Calculated properties

r2SCAN+rVV10 predicts that Li-P co-doped wurtzite AlN with 8.33% Li and 8.33% P on the cation sites (stress-free, one quasi-random Al40Li4P4N48 cell, uniform polarization reversal through the layered hexagonal structure) (remark: this method missed its lab check; real films switch at far lower fields) has an intrinsic coercive field from max. dE/dP along the path, forward switching of 23.4 MV/cm and a backward-switching intrinsic E_c, from the steepest gradient of the energy–polarization path of 22.7 MV/cm.

LAK on r2SCAN geometries predicts that a Zn atom (neighbours O at 1.93, 1.95, 1.97 and 2.07 Å; nearest metal Zn at 2.71 Å; 3.67 Å from the defect) at an O vacancy holding one H (charge 0; as H on metal; the missing O was bonded to 4 Zn; nearest metals Zn at 1.8 Å, Zn at 1.9 Å, Zn at 2.1 Å, Zn at 2.4 Å and Zn at 3.6 Å) in amorphous Ga-Zn mixed oxide with a molar Ga-to-Zn ratio of 1:5 (remark: not checked against measurements; a learned potential made the glass; the isotropic part lacks core polarization; this form is never the stable one in HSE06) has a ⁶⁷Zn isotropic hyperfine parameter A_iso of 12.5 MHz, a zinc-67 principal hyperfine parameter A of smallest magnitude of 12.0 MHz, a ⁶⁷Zn hyperfine tensor eigenvalue of second-largest magnitude of 12.3 MHz and a ⁶⁷Zn hyperfine tensor eigenvalue of greatest magnitude of 13.3 MHz.

r2SCAN meta-GGA gives an O atom (bonded to 2 In and 1 Zn; 2.66 Å from the defect) at an O vacancy (charge +2; the missing O was bonded to 2 In and 2 Zn; nearest metals Zn at 2.1 Å, In at 2.2 Å, In at 2.6 Å, Zn at 2.8 Å and Zn at 3.1 Å) in amorphous InGaZnO_x (In/Ga/Zn molar ratio 5/1/6) (remark: such values missed their lab check; a learned potential made the glass) a C_Q(¹⁷O) of 4.80 MHz and an asymmetry η_Q of the quadrupole coupling tensor of 0.34.

HSE06 at r2SCAN's lattice gives interstitial O in zinc-blende InP [F-43m] (charge 0, C1 but nearly Cs symmetry, local vibrational mode: the 2nd highest of 5 found about its light atoms) (remark: the defect has a further local mode, which wasn't calculated) a harmonic vibrational frequency (64-site supercell, single k-point) of 397 1/cm.

B3LYP-D4/C-PCM gives Ge–Ge bond cleavage by water in the Ge cluster model Ge(GeH3)(OH)2-GeH3 in the aqueous phase (1 further explicit water, in pure water, direct path with no adduct) (remark: this method missed its lab check; ωB97M-V's barriers for Ge and SiGe are far above those from measured etch rates) a free-energy increase ΔG at 25 °C between the two states identified by ωB97M-V as setting the barrier of 166.4 kJ/mol.

RPBE//rev-vdW-DF2 predicts that the reaction cyclo[CH(SiCl)CHCHCHCH]* → (Cp)* + SiCl* on Si-terminated Mo5Si3(110) has an activation energy (E_a) relative to the adsorbed reactant state of 0.87 eV.

r2SCAN meta-GGA gives an O atom (bonded to 4 In; 2.76 Å from the defect) at two interstitial H from a split H2 (charge 0; as one H on metal and a hydroxyl; the metals nearest to either H are In at 1.8 Å, In at 2.6 Å, In at 2.6 Å, In at 2.6 Å and In at 2.7 Å) in amorphous InGaZnO_x (In/Ga/Zn molar ratio 4/1/1) (remark: not checked against measurements; a learned potential made the glass; with the core hole its sign may differ) an initial-state O 1s core-level shift (CLS) from the mean O binding energy in the defect-free film of 0.37 eV and an O 1s binding energy shift in the initial-state approximation, relative to the same atom without the defect of -0.23 eV.

rev-vdW-DF2 predicts that NH3(ads) → NH2(ads) + H(ads) on Ru(10-15) at a PhEt precoverage of 1.8 nm⁻² (1.69 nm² cell, PhEt: ethylbenzene) (remark: this method missed its lab check on clean surfaces' barriers; the clean surface's cell may differ in width) has a ΔΔE_TS (covered − clean, each vs. gas phase) of 0.60 eV.

r2SCAN+rVV10 on rescaled r2SCAN geometries predicts that interstitial O in NiSi2 [Fm-3m] (most stable site, O next to 2 Si and 1 Ni, O taken from H2O with release of H2) (remark: not checked against measurements) has an energy of solution ΔE_sol (ZPE not included) of 1.42 eV and a solution energy including r2SCAN zero-point energy of 1.21 eV.

r2SCAN + T-matrix and Boltzmann transport predicts that the arsenic interstitial in wurtzite GaN [P63mc] (charge +3, no free-carrier scattering, averaged over directions) (remark: this method missed its lab check on dopants that give free carriers; the defect's scattering is probably a little low) has a concentration of defects at which the phonon thermal conductivity at 300 K falls by 10% of 2.2e+18 per cm³ and a concentration of defects at which the phonon thermal conductivity at 300 K falls by 50% of 2.8e+19 per cm³.

r2SCAN meta-GGA predicts that the chlorine-lanthanum pair (Cl_{O}–La_{Al}) in corundum (Al2O3) (charge +1) has an atoms-in-molecules (AIM) charge of one oxygen atom 3.2 Å from the defect's center of -1.56 e, an atoms-in-molecules (AIM) charge of one oxygen atom 3.3 Å from the defect's center of -1.67 e, an average partial charge from Bader analysis of 2 oxygen atoms 3.5 Å away from the defect center of -1.67 e, an atoms-in-molecules (AIM) charge of one oxygen atom 3.7 Å from the defect's center of -1.67 e, an atoms-in-molecules (AIM) charge of one oxygen atom 3.8 Å from the defect's center of -1.66 e and an atoms-in-molecules (AIM) charge of one oxygen atom 3.9 Å from the defect's center of -1.66 e.

r2SCAN meta-GGA gives Hf on Zr's site next to Si on Zr's site in monoclinic ZrO2 [P21/c] (charge 0, C1 symmetry) (remark: the structure may be metastable in r2SCAN) a ⟨d(Si–O)⟩ over 3 O neighbors of the defect Si of 1.656 Å and a net μ_spin of 0 Bohr magnetons.

HSE06 on r2SCAN+rVV10 geometries gives Ba- and Ta-codoped o-Hf0.5Zr0.5O2 (Pca2₁), Ba at 3.12% and Ta at 6.25% of the cation sublattice (stress-free, one quasi-random Zr15Hf14Ta2BaO64 cell, uniform polarization reversal through the tetragonal structure) (remark: not checked against measurements) a polarisation switching barrier of 48.5 meV per formula unit.

ωB97M-V/C-PCM//B3LYP-D4 predicts that the aqueous oxidation of the Si-H bond of Si(SiH3)2(OH)-H (a cluster model of silicon) by H2O2 with HF (3 further explicit waters, etchant at 1 mol/L, its parts already together, an alternative to the lowest path found, multistep oxidation) (remark: this method missed its lab check) has a largest free energy barrier at 25 °C measured from the reactants or any preceding minimum of 120.8 kJ/mol.

ωB97X-D3(BJ) gives the gas-phase ligand exchange PtH(CH3)2Cp + SiH4 → PtH2(CH3)Cp + SiH3CH3 an entropy change from separated reactants to the transition state on the singlet potential energy surface at 298 K and 1 bar of -165.9 J/(mol K) and a ΔZPVE from the separated reactants to the singlet TS of 6.2 kJ/mol.

r2SCAN meta-GGA predicts that one Ir interstitial in porous carbon-doped oxide (SiCOH) with a methyl-to-Si ratio of 2/3 (charge +1, mean over cells' lowest sites) (remark: the glass is a bond-switching model) has a Bader partial charge of iridium of 0.09 e and a N↑ − N↓ of 0.0 Bohr magnetons.

r2SCAN meta-GGA gives the nitrogen-vacancy pair (N_{O}–V_{O}) in zircon-type ZrSiO4 (in its lowest form at each charge) (remark: the spin is unsure; the pair may not be bound; not checked against measurements) a lowest principal elastic dipole moment at charge -3 and E_F = E_v (positive sign: defect expands the lattice) of 5.1 eV, a P_2 (principal elastic dipole components ordered P_1 ≤ P_2 ≤ P_3, positive = expansive), q = -3, E_F = E_VBM of 7.2 eV and a largest eigenvalue of the defect force-dipole tensor at charge -3, with the Fermi level at the valence band edge (positive when the defect expands the lattice) of 17.9 eV.

HSE06 hybrid DFT predicts that a cadmium-for-silicon substitution in α-quartz SiO2 (charge +1, spin 3/2, about C1 symmetry, nucleus: Si with 4 O at 1.60 to 1.67 Å, 1.67 Å from the atom with the most spin) (remark: a lower, rearranged state exists; the isotropic part lacks core polarization) has a ²⁹Si isotropic hyperfine coupling constant of 11.4 MHz and a silicon-29 dipolar hyperfine coupling constant (A∥ − A_iso)/2 of 0.46 MHz.

r2SCAN meta-GGA predicts that diffusion of the pair of substitutional P and a vacancy on Al sites along the coincidence interface of Al3Sc(111) with O-terminated α-quartz SiO2(0001) (matched at 3:4 surface cells, rotated by 30°, SiO2 strained by 1.7% and 1.7%) (remark: this method missed its lab check; an idealized interface; a lower structure may exist) has a migration barrier along [10-1] of 2.90 eV, a migration barrier along [-12-1] of 2.90 eV, a lowest activation energy for migration along the boundary minus that in the bulk of 1.61 eV and a migration barrier in the easiest direction minus the bulk's, plus the segregation energy of -1.44 eV.

PBEsol ΔSCF on r2SCAN+rVV10 geometries predicts that a surface Hf atom (bonded to 4 O and 2 F, and to Cl of the adsorbate; 1.0 Å below the adsorbate-free surface's top heavy atom) beside intact adsorbed BCl3 on fluorinated monoclinic HfO2(001), with 7.6 bridging F per nm² (coverage 0.95 per nm²) (remark: its lab check passed, but had no case like this; one of several forms of this termination; the surface is metastable, as it has a lower form; partly dissociated, with a bond stretched by over 18%; its calibration, in a metal, may not carry over; less sure for a transition metal in a compound) has a Hf 4f7/2 core-level binding energy (CLBE, from the surface's pre-adsorption vacuum level, aligned to one measured peak) of 22.61 eV.

r2SCAN meta-GGA predicts that a Zn atom (bonded to 4 O; 2.61 Å from the defect) at interstitial H (charge +1; as a hydroxyl; nearest metals Ga at 2.4 Å, Zn at 2.6 Å, Zn at 2.6 Å, Ga at 2.6 Å and Zn at 2.7 Å) in amorphous Ga-Zn mixed oxide with a molar Ga-to-Zn ratio of 1:1 (remark: not checked against measurements; a learned potential made the glass; without the cell's charged background, about 0.2 eV higher per unit of positive charge; with the core hole its sign may differ) has an initial-state Zn 1s core-level shift (CLS) from the mean Zn binding energy in the defect-free film of 0.16 eV and a Zn 1s binding energy shift in the initial-state approximation, relative to the same atom without the defect of 0.24 eV.

r2SCAN with semicore states gives amorphous In-Ga oxide (In:Ga = 1:5) (defect-free) (remark: such values missed their lab check; a learned potential made the glass) an average magnitude of the ⁷¹Ga quadrupole coupling constant C_Q, maximum of 8 quenched samples of 20.2 MHz and a 1σ dispersion of the mean absolute C_Q(⁷¹Ga) over 8 quenched samples of 1.0 MHz.

HISS gives interstitial O in beta-Ga2O3 [C2/m] (net spin 1 μB at charge -1 and 0 μB at charge -2, in a metastable form at charge -2) (remark: one charge is never the lowest (negative U)) a mass-weighted atomic displacement between the relaxed -1 and -2 charge states of 6.60 amu^½ Å and a largest shift in atomic position between the relaxed -1 and -2 charge states of 0.83 Å.

r2SCAN+rVV10 gives the reaction HF(g) → HF(surface, split or whole) on fluorinated (111) surface of bixbyite Y2O3 with 3.1 bridging F atoms per nm², following adsorption of 4.1 HF per nm² (1.94 nm² cell) (remark: not checked against measurements; a rebuilt layer, which a real surface needn't reach) a mean energy of reaction for building up this coverage from zero of -2.38 eV and an average ΔE of reaction over the coverage range from 3.1 per nm² to the present coverage of -2.14 eV.

r2SCAN+rVV10//rev-vdW-DF2 predicts that the bond-breaking step HCHO* → HCO* + H* on fluorine-precovered molybdenum (110), 10.7 F nm⁻² (1.12 nm² cell) (remark: not checked against measurements; the layer rearranges into a higher form than its reference, and a lower one may exist; the layer has a lower arrangement that the search missed) has a ΔE_r (each adsorbed species calculated separately) of -0.52 eV.

G0W0@ωB97X-D3(BJ)//ωB97X-D3(BJ) gives gaseous Ru(PF3)4 (name: tetrakis(trifluorophosphine)ruthenium) (remark: not checked against measurements) an IE of occupied level 13, numbered from the top with degenerate levels merged of 17.9 eV, an IE of occupied level 14, numbered from the top with degenerate levels merged of 18.5 eV, an IE of occupied level 15, numbered from the top with degenerate levels merged of 19.2 eV, an IE of occupied level 16, numbered from the top with degenerate levels merged of 19.5 eV, an IE of occupied level 17, numbered from the top with degenerate levels merged of 20.0 eV and an IE of occupied level 18, numbered from the top with degenerate levels merged of 22.4 eV.

harmonic transition-state theory on optB88-vdW//rev-vdW-DF2 gives the reaction Hf(NH3)Cl2* → Hf(NH3)Cl* + Cl* on Hf/N-terminated HfN(100) (remark: the same calculation in rev-vdW-DF2 missed its lab check on barriers) a log10(k_1/s⁻¹), forward step, T = 200 °C of 2.9, a log10(k_1/s⁻¹), forward step, T = 300 °C of 4.6 and a log10(k_1/s⁻¹), forward step, T = 400 °C of 5.8.

RPBE//rev-vdW-DF2 gives atomic H adsorbed on Si-terminated NbSi2(10-12) precovered with 13.7 F per nm² (1.53 nm² cell) (remark: the same calculation in rev-vdW-DF2 missed its lab check on clean surfaces; the surface itself rearranges; may include a further rebuilding of the surface) a formation energy with H2(g) as the reference state of -0.11 eV and a weakening of adsorption relative to the clean surface (positive if weaker) of 0.21 eV.

r2SCAN + T-matrix and Boltzmann transport gives the nickel interstitial in wurtzite ZnO (charge +2, 2 unpaired electrons, no free-carrier scattering, averaged over directions) (remark: this method missed its lab check on dopants that give free carriers; the defect's scattering is probably a little low; leaves out scattering by the defect's spin or reorientation) a concentration of defects at which the phonon thermal conductivity at 300 K falls by 10% of 1.2e+19 per cm³ and a concentration of defects at which the phonon thermal conductivity at 300 K falls by 50% of 1.7e+20 per cm³.

RPBE//rev-vdW-DF2 gives the reaction cyclo[CH(SiI2)CHCHCHCH]* → cyclo[CH(SiI)CHCHCHCH]* + I* on Si-terminated ZrSi2(021) (axes c < a < b) (remark: not checked against measurements) a ΔE_r (each adsorbed species calculated separately) of -1.24 eV.

r2SCAN meta-GGA predicts that interstitially incorporated Co in amorphous Ta2O5 (charge 0, mean over cells' lowest sites) (remark: this method missed its lab check; a learned potential made the glass; charge or spin leaves the guest in some cells; an electronic state is unsure) has a nearest-neighbor distance of Co of 1.93 Å.

HSE06 hybrid DFT gives a nickel-for-gallium substitution in CuAu-ordered Ga0.5Al0.5As [P-4m2] (an ordered alloy) (remark: this method missed its lab check on levels) an emission bandwidth at 300 K for electron capture by a center of charge 0 of 0.25 eV.